Computed values

| compound | symmetry | theory | D(E) averaged from about 0.4 eV below to about 0.4 eV above E_F [states/eV per atom] |
|---|---|---|---|
| PdIrCo2Si2 | #115 | DFT-r2SCAN | 0.826 |